Calculated properties

1. orthorhombic SrZn2GaSn [Imm2]: r²SCAN density of states within about 0.2 eV of the Fermi level 0.217 states/eV per atom, shear modulus (Hill average) 34.80 GPa, Young's modulus (Hill average) 86.33 GPa, Poisson's ratio (Hill average) 0.240, longitudinal speed of sound in a polycrystal 4.070 km/s, transverse speed of sound in a polycrystal 2.379 km/s
2. trigonal Hg2Mg4SeTe5 [P3m1], +1.6% axial strain in the [11-20] direction: r²SCAN mean transverse strain -0.558 %
3. triclinic AsCl2Br [P1], P = 6 GPa: PET-OMat-S+D3(BJ) (machine-learned potential) (remark: without LO-TO splitting) highest zone-center phonon frequency 337 cm⁻¹
4. hexagonal NbRu3 [P63/mmc]: HSE06 (remark: without LO-TO splitting) highest zone-center phonon frequency 219 cm⁻¹